{"formula": "CdI2-type TiTe₂", "xc": "PBE+D3(BJ)", "lowest optical phonon at the zone centre (negative if imaginary) [cm⁻¹]": 102.0}